Computed values

1. Co$_{4}$PdNi [No. 187], (11-20) surface, 7.6 Å film: PET-OMat-S (machine-learned potential) surface energy 2.14 J/m2
2. MgHg$_{2}$ZnTe$_{4}$ [No. 160], (11-20) surface, 11.3 Å film: hybrid DFT (HSE06) surface energy 0.19 J/m2
3. AlB2-type hafnium diboride [No. 191], (11-20) surface, 6.3 Å film: DFT (LDA) (remark: doubtful: it includes the strain energy of another functional's geometry) surface energy 4.30 J/m2
4. Sc$_{2}$SbTe [No. 194], (11-20) surface, 8.2 Å film: PET-OMat-S (machine-learned potential) surface energy 0.80 J/m2
5. Sc$_{6}$MoAs$_{2}$ [No. 189], (10-10) surface, 6.3 Å film: hybrid DFT (HSE06) (remark: doubtful: it includes the strain energy of another functional's geometry) surface energy 1.02 J/m2
6. Y2Ta2C3 [C2/m], (001) surface, 10.9 Å film: DFT-PBEsol surface energy 1.99 J/m2
7. LaIrZn [No. 187], (11-20) surface, 10.8 Å film: DFT (r2SCAN) surface energy 1.18 J/m2
8. La$_{2}$Ni$_{3}$Si$_{2}$ [No. 12], (001) surface, 17.8 Å film: PET-OMat-S (machine-learned potential) surface energy 1.28 J/m2
9. Mg$_{5}$Zn$_{4}$Al$_{4}$ [No. 87], (101) surface, 7.6 Å film: PBEsol+D3(BJ) (remark: doubtful: it includes the strain energy of another functional's geometry) surface energy 1.30 J/m2
10. ZrIrP [P-62m], (10-10) surface, 22.1 Å film: hybrid DFT (HSE06) (remark: doubtful: it includes the strain energy of another functional's geometry) surface energy 2.16 J/m2
11. CrMoCN [No. 164], (11-20) surface, 4.1 Å film: SG4 (remark: doubtful: it includes the strain energy of another functional's geometry) surface energy 3.29 J/m2
12. Ru$_{2}$Rh$_{3}$Pt$_{4}$ [No. 12], (100) surface, 5.5 Å film: hybrid DFT (HSE06) (remark: doubtful: it includes the strain energy of another functional's geometry) surface energy 2.89 J/m2